Simulation summary

[HSE] CuLa2RbSe4 [Cmcm]: calculated VBM–CBM gap = 1.80 eV
[r²SCAN] CrInNa2Se4 [P2/m]: b-axis electron effective mass = 0.52 m0, electron m* at 11° relative to the a axis = 0.91 m0, electron effective mass along a direction 11° from the reciprocal axis c* = 1.8 m0